First-principles data

| crystal | space group | case | method | remark | result |
|---|---|---|---|---|---|
| In$_{2}$SSe$_{2}$ | C2/m | two-dimensional (2D) nanosheet, layer count 1 | r2SCAN+D3(BJ) | - | ionisation energy 6.46 eV |
| Y$_{5}$S$_{6}$ (010) surface | C2/m | thickness t = 5.8 Å | r²SCAN | - | surface energy σ 1.53 J/m^2 |
| MgY$_{2}$HfO$_{6}$ | P2$_{1}$/c | neutral missing Mg atom (V$_{\mathrm{Mg}}$), 40-atom simulation cell, with respect to the elemental phases | HSE06 | doubtful: it includes the strain energy of another functional's geometry | defect formation energy 10.68 eV |
| K$_{2}$PdNiH$_{6}$ (11$\bar{2}$0) surface | P$\bar{3}$m1 | thickness t = 11.2 Å | LDA | doubtful: it includes the strain energy of another functional's geometry | surface energy σ 0.36 J/m^2 |
| stannite Cu$_{2}$CdSiTe$_{4}$ | - | Co substituting for Cu (Co$_{\mathrm{Cu}}$), substituted fraction x = 1/8 | HSE06 | - | calculated HOMO-LUMO energy gap ΔE$_{HL}$ 0.603 eV; total magnetic moment per cell 2 μB; highest spin moment of any atom 1.903 μB |
| MgCoAs | Pnma | - | LDA | doubtful: it includes the strain energy of another functional's geometry | E$_{f}$ -0.48 eV/atom |
| ordered Ta$_{1.5}$Nb$_{0.5}$Ru$_{3}$ | Amm2 | - | r²SCAN | - | mass density 13.16 g/cm^3; average nearest-neighbor distance 2.624 Å; lattice constant a 4.487 Å; length of lattice vector b 4.486 Å; c-axis lattice parameter 15.57 Å; mean bond length at the Ta site for 8-fold coordination 2.687 Å |
| Nb5Ru6Pd | Immm | (001) surface, 12.7 Å film | PBEsol | - | DOS within ~0.2 eV of E$_{F}$ 0.766 states/eV per atom |
| orthorhombic perovskite BaTiO$_{3}$ | - | Ag substituting for Ti (Ag$_{\mathrm{Ti}}$), substituted fraction x = 1/8 | r²SCAN | - | energy of substitution 11.37 eV |
| V$_{3}$Mn$_{2}$ReCo$_{3}$Pt$_{3}$ | P$\bar{1}$ | - | PBEsol | doubtful | E$_{f}$ -0.31 eV/atom |
| RuSbP | Pmn2$_{1}$ | - | MGGAC | - | hole effective mass (harmonic mean over directions) 0.779 m_0 |
| Sc3Zr2Co2 | - | (001) film, about 15 Å thick (on the ordered crystal's own axes), with Y for the outermost Sc | r²SCAN | - | DOS within ~0.2 eV of E$_{F}$ 1.179 states/eV per atom |
| La3GeN | P4/mbm | - | rev-vdW-DF2 | - | DOS within ~0.2 eV of E$_{F}$ 0.860 states/eV per atom |
| ordered Hg$_{0.5}$Zn$_{0.5}$Te | C222 | neutral missing Te atom (V$_{\mathrm{Te}}$) (site 2 of 2), 24-atom simulation cell, with respect to the elemental phases | PET-OMAD-S (machine-learned potential) | - | defect formation energy 1.83 eV |
| Mg$_{4}$Zn$_{3}$O$_{7}$ | R$\bar{3}$m | - | HSEsol | - | calculated width of the largest electronic gap close to E$_{F}$ 3.683 eV; calculated HOMO-LUMO energy gap ΔE$_{HL}$ 3.683 eV |
| Mg$_{2}$Pt (101) surface | I4/mcm | thickness t = 14.7 Å | rMS-RPBEl | doubtful | DOS within ~0.2 eV of E$_{F}$ 0.360 states/eV per atom |